Computed values

We ran PBEsol on Ta2AgPt5 (P4/mmm, tetragonal) (remark: without LO-TO splitting) and found that its highest zone-center phonon frequency is 190 cm-1.
When orthorhombic LaGaO3 (+4.5% shear strain between [001] and [010]) is calculated with PET-MAD-S 1.6 (machine-learned potential) (remark: without LO-TO splitting), the highest zone-center phonon frequency is 696 cm-1.